DFT results

| formula | space group | system | method | conduction-band effective mass [m0] |
|---|---|---|---|---|
| Zn$_2$Cd$_2$S$_3$Se | #156 | uniaxial strain ε = +3.6% along [1-100] | PBEsol | 0.12 |